Q: What does r2SCAN give for Sc4SnS2 in Cmcm?
A: The electron occupation of the 3d subshell per scandium atom is 2.0, the DOS-weighted average of E − E_F over occupied Sc 3d states is -2.30 eV, the electron occupation of the 5s subshell per tin atom is 1.5, the DOS-weighted average of E − E_F over occupied Sn 5s states is -7.76 eV, the electron occupation of the 5p subshell per tin atom is 3.3 and the DOS-weighted average of E − E_F over occupied Sn 5p states is -2.36 eV.

Q: What does r2SCAN give for Pd7Bi2SbAs2 in I4/mmm?
A: The electron occupation of the 4d subshell per palladium atom is 9.3, the DOS-weighted average of E − E_F over occupied Pd 4d states is -3.44 eV, the electron occupation of the 6s subshell per bismuth atom is 1.8, the DOS-weighted average of E − E_F over occupied Bi 6s states is -10.95 eV, the electron occupation of the 6p subshell per bismuth atom is 3.0 and the DOS-weighted average of E − E_F over occupied Bi 6p states is -3.04 eV.

Task: estimate the r²SCAN+rVV10 result for monoclinic ScAc₂K₃S₆ in C2/m.
Answer: electron occupation of the 3p subshell per sulfur atom 4.9 and occupied S 3p band center relative to the valence band maximum -1.09 eV

Q: What does r2SCAN give for La3Mg7Zn4 in C2/m?
A: The electron occupation of the 5d subshell per lanthanum atom is 3.1, the DOS-weighted average of E − E_F over occupied La 5d states is -1.41 eV, the electron occupation of the 4f subshell per lanthanum atom is 0.1, the DOS-weighted average of E − E_F over occupied La 4f states is -0.91 eV, the electron occupation of the 3d subshell per zinc atom is 10 and the DOS-weighted average of E − E_F over occupied Zn 3d states is -7.16 eV.

Task: estimate the r2SCAN result for trigonal Ga₃Cu₈Sc in P3m1.
Answer: electron occupation of the 4p subshell per gallium atom 2.6 and DOS-weighted average of E − E_F over occupied Ga 4p states -3.78 eV

Task: estimate the r²SCAN+rVV10 result for C7H6BNO2 in P21/c.
Answer: electron occupation of the 2p subshell per carbon atom 2.8, occupied C 2p band center relative to the valence band maximum -4.22 eV, electron occupation of the 1s subshell per hydrogen atom 0.6, occupied H 1s band center relative to the valence band maximum -5.69 eV, electron occupation of the 2p subshell per boron atom 1.3 and occupied B 2p band center relative to the valence band maximum -4.69 eV

Task: estimate the r²SCAN+rVV10 result for monoclinic ScYLa₂Te₄ in P2/m.
Answer: electron occupation of the 5d subshell per lanthanum atom 2.3, electron occupation of the 4f subshell per lanthanum atom 0.2, DOS-weighted average of E − E_F over occupied La 4f states -1.92 eV, electron occupation of the 4d subshell per yttrium atom 2.2, electron occupation of the 3d subshell per scandium atom 1.9 and DOS-weighted average of E − E_F over occupied Sc 3d states -2.62 eV

Q: What does r2SCAN give for YAu2In2 in Pmmn?
A: The electron occupation of the 4d subshell per yttrium atom is 2.1, the DOS-weighted average of E − E_F over occupied Y 4d states is -2.93 eV, the electron occupation of the 5d subshell per gold atom is 9.6, the DOS-weighted average of E − E_F over occupied Au 5d states is -5.21 eV, the electron occupation of the 5s subshell per indium atom is 1.2 and the DOS-weighted average of E − E_F over occupied In 5s states is -5.80 eV.

Q: What does r²SCAN+rVV10 give for monoclinic C₇H₈CdN₄O₅S in P2₁?
A: The electron occupation of the 4d subshell per cadmium atom is 10, the occupied Cd 4d band center relative to the valence band maximum is -5.79 eV, the electron occupation of the 2p subshell per carbon atom is 2.7, the occupied C 2p band center relative to the valence band maximum is -4.95 eV, the electron occupation of the 2p subshell per oxygen atom is 5.0 and the occupied O 2p band center relative to the valence band maximum is -2.76 eV.

Q: What does r²SCAN+rVV10 give for triclinic C₆H₁₂N₂O₇Te in P1̄?
A: The electron occupation of the 2p subshell per carbon atom is 2.7, the occupied C 2p band center relative to the valence band maximum is -4.62 eV, the electron occupation of the 1s subshell per hydrogen atom is 0.5, the occupied H 1s band center relative to the valence band maximum is -6.00 eV, the electron occupation of the 2p subshell per oxygen atom is 5.0 and the occupied O 2p band center relative to the valence band maximum is -2.86 eV.

Task: estimate the r2SCAN result for triclinic Bi₃B₆O₁₄ in P1.
Answer: electron occupation of the 6s subshell per bismuth atom 1.8, occupied Bi 6s band center relative to the valence band maximum -8.35 eV, electron occupation of the 6p subshell per bismuth atom 1.3, occupied Bi 6p band center relative to the valence band maximum -4.00 eV, electron occupation of the 2p subshell per boron atom 1.0 and occupied B 2p band center relative to the valence band maximum -5.86 eV

Q: What does r²SCAN+rVV10 give for monoclinic InTl₂Rb₃I₆ in C2/m?
A: The electron occupation of the 4p subshell per rubidium atom is 6.0, the occupied Rb 4p band center relative to the valence band maximum is -10.38 eV, the electron occupation of the 6s subshell per thallium atom is 2.0, the occupied Tl 6s band center relative to the valence band maximum is -4.10 eV, the electron occupation of the 6p subshell per thallium atom is 0.9 and the electron occupation of the 5s subshell per indium atom is 2.0.